Calculated properties

| Formula | Space group | System | Functional | Result |
|---|---|---|---|---|
| Ca3AsP | Pnma | - | r2SCAN | bulk modulus 48 GPa |
| Ru2B3 | P63/mmc | (10-10) surface | r2SCAN | work function 5.02 eV |
| MnAu6Zn | C2/m | - | r2SCAN | volume 16.9 Å³/atom |
| VPd5 | Cmmm | - | PBEsol | formation energy -0.22 eV/atom |
| Ni11Sb | P4/nmm | - | r2SCAN | volume 12.1 Å³/atom |
| MnPd4Ag | P4/mmm | - | PBEsol | largest atomic moment 3.80 μB; magnetisation 0.00 T; size of the spin polarisation at Fermi level 0.00 %; lead of parallel spins over the best other order -40 meV per magnetic atom |
| (111) V3Sn surface | Pm-3n | - | r2SCAN | surface energy 2.12 J/m2 |
| Bi2O3 | R3m | - | a learned potential, harmonic, on a structure that the potential relaxed and DFT didn't | lowest optical phonon at Γ (negative if imaginary) by a learned potential 67 cm⁻¹; highest phonon at Γ without the LO shift by a learned potential 553 cm⁻¹; lowest phonon among the waves that double the cell (negative if imaginary) by a learned potential -42 cm⁻¹; most imaginary phonon (negative, or 0 if there is none) by a learned potential -42 cm⁻¹; top of the phonon spectrum by a learned potential 647 cm⁻¹ |